First-principles data

RuAsSe(100) [P21], 11.2-Å-thick slab by r2SCAN+rVV10 => surface formation energy 1.20 J/m2
AlAg2F5(010) [Immm], 14.0-Å-thick slab by PBEsol => surface formation energy 0.57 J/m2
PdHg [P213], (110) surface, 11.0 Å film by MS-PBEl (remark: doubtful: it includes the strain energy of another functional's geometry) => surface formation energy 0.74 J/m2
Ti2Se(100) [C2/m], 13.7-Å-thick slab by PBEsol => surface formation energy 1.06 J/m2
ZrPdAg [P63/mmc], (10-10) surface, 12.3 Å film by HSE06 (remark: doubtful: it includes the strain energy of another functional's geometry) => surface formation energy 1.84 J/m2
Hf4AuZnN2 [P-6m2], (11-20) surface, 4.8 Å film by PBEsol => surface formation energy 2.02 J/m2
La2AsSe(110) [P4/mmm], 15.2-Å-thick slab by r2SCAN+SOC (remark: doubtful: it includes the strain energy of another functional's geometry) => surface formation energy 0.61 J/m2
WCo5Al4 [P4/mmm], (110) surface, 7.8 Å film by PET-OMat-S (machine-learned potential) => surface formation energy 2.31 J/m2
WHf2Si2(100) [P4/mbm], 6.6-Å-thick slab by HSE06 (remark: doubtful: it includes the strain energy of another functional's geometry) => surface formation energy 2.87 J/m2
CoPd [R-3m], (10-11) surface, 9.1 Å film by HSE12s (remark: doubtful: it includes the strain energy of another functional's geometry) => surface formation energy 1.01 J/m2
triclinic WCuO4(110) [P-1], 6.9-Å-thick slab by r2SCAN (remark: not the ground state) => surface formation energy 0.86 J/m2
Al5Ti2(100) [C2/m], 11.3-Å-thick slab by HSE06 (remark: doubtful: it includes the strain energy of another functional's geometry) => surface formation energy 1.98 J/m2
GaBa2Se(001) [Cmcm], 6.8-Å-thick slab by r2SCAN => surface formation energy 0.60 J/m2
CoIr8(100) [I4/mmm], 4.0-Å-thick slab by LDA+SOC (remark: doubtful: it includes the strain energy of another functional's geometry) => surface formation energy 3.41 J/m2
AlZrSc(100) [I4mm], 11.0-Å-thick slab by HSE06 (remark: doubtful: it includes the strain energy of another functional's geometry) => surface formation energy 1.79 J/m2
MoW3V3(010) [P-1], 12.6-Å-thick slab by MACE-MPA-0 (machine-learned potential) => surface formation energy 3.54 J/m2
GaZnAg2Ca4(11-20) [R-3m], 10.3-Å-thick slab by GAM (remark: doubtful: it includes the strain energy of another functional's geometry) => surface formation energy 0.68 J/m2
Ni3Pd2Co2(11-20) [R3m], 3.9-Å-thick slab by EAM (force field) => surface formation energy 1.95 J/m2
IrB3(11-20) [P-6m2], 5.8-Å-thick slab by SG4 => surface formation energy 2.33 J/m2
MnGeO3 [C2/c], (001) surface, 7.7 Å film by MACE-MPA-0 (machine-learned potential) (remark: not the ground state) => surface formation energy 1.04 J/m2
HfTiAuN [Cmcm], (001) surface, 8.6 Å film by PBEsol => surface formation energy 1.95 J/m2
Ga3Ni2RhZr3(10-10) [P-62m], 17.9-Å-thick slab by PBEsol => surface formation energy 2.35 J/m2
BeZn3SeTe3 [Cm], (010) surface, 6.2 Å film by PBEsol+D3(BJ) (remark: doubtful: it includes the strain energy of another functional's geometry) => surface formation energy 0.65 J/m2
Nb3N(100) [Pnma], 11.0-Å-thick slab by r2SCAN => surface formation energy 2.43 J/m2